Computed values

Task: estimate the rev-vdW-DF2 result for the loss of one H atom from adsorbed CH3CHCH to the Si/Ti-terminated Ti5Si3(0001) surface, leaving CH3CCH* and H* (remark: not checked against measurements; the program warned about an electronic state).
Answer: reaction energy (each species adsorbed separately) -1.97 eV

Task: estimate the transition-state theory on r²SCAN+rVV10 result for a single Ta adatom on Cu(110) under 3% of biaxial tension (remark: not checked against measurements; the adatom is metastable, as it's lower once it enters or rearranges the surface; the prefactor is assumed, and may be tenfold off; only a scale, as the barrier is under 3 kT).
Answer: rate per path of exchange with a surface atom (400 °C) 1.8e+11 s⁻¹

Q: What does HSE06 ΔSCF on r²SCAN+rVV10 geometries give for a surface Al atom (bonded to 4 O, and to Cl of the adsorbate; 0.8 Å above the adsorbate-free surface's top heavy atom) beside reacted WOCl4 (split into Cl2OW (on Al and O) and 2 × Cl (on Al)) on clean α-Al2O3(0001) surface (coverage 0.73 × 10¹⁴ cm⁻²) (remark: its lab check passed, but had no case like this; other products may be lower)?
A: The core-level Al 2p3/2 binding-energy shift (relative to the substrate's own line) is 0.13 eV.

Q: What does DFT-HSE06 give for an N dangling bond (backed by three Ga) with added F near the interface of Al2SiO5 on GaN(0001) (1.2 Å into the GaN from interface 2, the N face, (000-1), of GaN against Al2SiO5) (remark: one site in one model; the site was built around H, so may be tight; a lower structure may be missing; not checked against measurements)?
A: The binding energy (positive if bound) relative to a free F atom (charge 0 before and after) is 2.62 eV and the binding energy (positive if bound) relative to a free F atom (Fermi level at the VBM of GaN) is 2.62 eV.

Q: What does LAK on r²SCAN geometries give for Si-substituted anatase TiO2 (I41/amd) ([Si] = 4.6×10²⁰ cm⁻³, 1.56% of Ti sites) (neutral dopants in a periodic supercell, undoped r2SCAN lattice parameters, without SOC) (remark: not checked against measurements)?
A: The band velocity relative to the undoped band's (corrected for the array's band folding, conduction band, at the level that one electron per dopant would reach) is 0.98, the spectral weight kept by the unfolded band (conduction band, at the level that one electron per dopant would reach) is 98 %, the share of the band on Si (conduction band, at the level that one electron per dopant would reach) is 0.0 % and the share of the band on the replaced atom before doping (conduction band, at the level that one electron per dopant would reach) is 1.5 %.

Task: estimate the RPBE on r²SCAN geometries result for Mg migration by the interstitial mechanism in Ti2AlC in P63/mmc (remark: not checked against measurements).
Answer: migration barrier (within the (001) plane) 0.22 eV, upper bound on the migration barrier (in all three dimensions) 7.22 eV and solution energy at the highest saddle (against bulk Mg) 2.10 eV

Q: What does DFT-PBEsol give for the band of the Si-O stretch of O bonded to Hf and Si (mixed with the symmetric N-C stretch of CH3 bonded to N; the lower in wavenumber of 2 such; one mode per cell) at the reacting site after the step Hf-O-H* + SiH(NMe2)3 → Hf-O-SiH(NMe2)2* + HNMe2 (earlier: HfCl4 binds at O-H and loses Cl as HCl, then H2O replaces the grafted group's Cl with OH, releasing HCl (three times)) on α-cristobalite SiO2(101) surface with 4.9 single silanol groups per nm² (cell covering 1.6 square nanometres) (remark: such values missed their lab check in r2SCAN+rVV10; the product may have lower forms)?
A: The harmonic wavenumber is 914 cm-1.

Q: What does HSE06 on r²SCAN geometries give for a Ga atom (bonded to 3 O and 1 H; to 4 O without the defect; 1.80 Å from the defect) at an O vacancy holding one H (charge +1; as H on metal; the missing O was bonded to 2 Ga and 1 Zn; nearest metals Ga at 1.9 Å, Ga at 1.9 Å, Zn at 2.3 Å, Zn at 3.6 Å and Zn at 3.7 Å) in amorphous In-Ga-Zn oxide (In:Ga:Zn = 1:4:1) (remark: such values missed their lab check; a learned potential made the glass)?
A: The quadrupole coupling C_Q of ⁷¹Ga is -29.0 MHz.

Q: What does harmonic transition-state theory on optB88-vdW//rev-vdW-DF2 give for the reaction CH3CCCCH2* → CH3CC* + CH2C* on Al/Rh-terminated RhAl(110) precovered with 15.8 Al per nm² (1.01 nm² cell) (remark: the same calculation in rev-vdW-DF2 missed its lab check on clean surfaces' barriers; the surface itself rearranges; only an estimate, as no saddle converged)?
A: The log10 of the forward rate constant in s⁻¹ (200 °C) is -0.4, the log10 of the forward rate constant in s⁻¹ (300 °C) is 1.9, the log10 of the forward rate constant in s⁻¹ (400 °C) is 3.6 and the log10 of the backward rate constant in s⁻¹ (300 °C, per site at unit coverages) is 1.6.

Q: What does r²SCAN + T-matrix give for a vacancy on N's site in wurtzite InN in P63mc (charge +3) (remark: not checked against measurements; the defect's scattering is probably a little low; a charged defect's resonance can depend on the cell's size; a lower structure may have been missed; this charge state may not be the stable one)?
A: The lowest resonant phonon-scattering frequency (sharp or broad, from the scattering phase shifts) is 1.8 THz.

Q: What does DFT-HSE06 give for a substitutional rhodium impurity at the hafnium site in monoclinic HfO2 (charge +2, spin 3/2, about C1 symmetry, nucleus: O with 1 Rh at 1.90 Å and 2 Hf at 2.13 Å, 1.9 Å from the atom with the most spin) (remark: a lower, rearranged state exists)?
A: The principal ¹⁷O hyperfine value (smallest in size) is 2.25 MHz, the principal ¹⁷O hyperfine value (middle in size) is 4.59 MHz, the principal ¹⁷O hyperfine value (largest in size) is -20.1 MHz and the core-polarization part of the isotropic ¹⁷O hyperfine coupling is 5.25 MHz.

Q: What does transition-state theory with Eckart tunneling on r²SCAN-D4//ωB97X-D3(BJ) give for the homogeneous gas-phase protolytic reaction between GeCl2(NH2)2 and NH3 producing GeCl(NH2)3 and HCl (remark: the same calculation in ωB97M-V missed its lab check on rates)?
A: The log10 of the rate constant in cm³ molecule⁻¹ s⁻¹ (100 °C, high-pressure limit) is -17.7, the log10 of the rate constant in cm³ molecule⁻¹ s⁻¹ (200 °C, high-pressure limit) is -16.0, the log10 of the rate constant in cm³ molecule⁻¹ s⁻¹ (300 °C, high-pressure limit) is -15.3 and the log10 of the rate constant in cm³ molecule⁻¹ s⁻¹ (400 °C, high-pressure limit) is -15.0.

Task: estimate the RPBE//rev-vdW-DF2 result for the bond-breaking step HCOOH* → CHOH* + oxygen adatom on ruthenium (0001) with a preadsorbed CH2CHCHCH2 density of 2.0 nm⁻² (1.02 nm² of surface per periodic cell) (remark: any barrier to entering the layer is left out).
Answer: energy of the transition state relative to the gas-phase reactant 0.95 eV

Q: What does DFT-r2SCAN give for an α-In2Se3-type monolayer of GaInSSe2 (Se-Ga-S-In-Se from the bottom) (relaxed from a polar start, fourfold metal below and sixfold above) (remark: not checked against measurements)?
A: The lattice constant is 3.895 Å, the thickness between its outer atomic planes is 6.27 Å, the height of the middle anion above the metals' mean is 0.286 Å, the out-of-plane 2D polarization (positive upward) is -13.38 pC/m and the electrostatic potential step (vacuum above minus below) is -1.511 V.

Task: estimate the r²SCAN on HSE06 geometries result for a hydrogen interstitial defect in zircon (ZrSiO4) (charge 0, spin 1/2, about C1 symmetry, nucleus: Zr with 8 O at 2.16 to 2.34 Å and 1 H at 2.53 Å, with the most spin) (remark: this charge is never the stable one).
Answer: net spin on the atom (in its Voronoi cell) 0.649 electrons

Task: estimate the DD-PBE0 on HSE06 geometries result for Ru on Si's site in 4H-SiC in P63mc (4H polytype, charge -1, spin 1/2, on the hexagonal site of Si, about Cs symmetry, nucleus: Si with 4 C at 1.85 to 1.90 Å, 3.09 Å from the atom with the most spin, mean of 2 alike) (remark: the isotropic part lacks core polarization).
Answer: isotropic ²⁹Si hyperfine coupling a -18.1 MHz and axial ²⁹Si hyperfine coupling b (A∥ = a + 2b) -1.30 MHz